Calculated properties

RaTe3 (P-421m, No. 113); DFT (PBEsol); modulus of rigidity (Hill average): 20.77 GPa; Hill-averaged Young's modulus: 51.27 GPa; C11: 45.78 GPa; C12: 26.52 GPa; C13: 22.59 GPa; C33: 54.82 GPa
InGaAlN3 (Pmm2, No. 25); PET-OMat-S (machine-learned potential); modulus of rigidity (Hill average): 88.48 GPa; Hill-averaged Young's modulus: 222.9 GPa; ν_VRH: 0.260; calculated Vickers hardness (empirical relation): 13.36 GPa; longitudinal sound velocity vl (polycrystalline): 7.012 km s⁻¹; aggregate shear-wave velocity VS: 3.995 km s⁻¹
YGe2TaO8 (I-4m2, No. 119); PET-OMat-S (machine-learned potential); modulus of rigidity (Hill average): 78.65 GPa; Hill-averaged Young's modulus: 206.3 GPa; C11: 322.9 GPa; C12: 64.01 GPa; C13: 120.2 GPa; C33: 419.8 GPa
monoclinic magnesium tungstate; PET-OMAD-S (machine-learned potential); modulus of rigidity (Hill average): 60.87 GPa; Hill-averaged Young's modulus: 159.5 GPa; ν_VRH: 0.310; longitudinal sound velocity vl (polycrystalline): 5.678 km s⁻¹; aggregate shear-wave velocity VS: 2.977 km s⁻¹; Debye temperature derived from elastic moduli: 446.2 K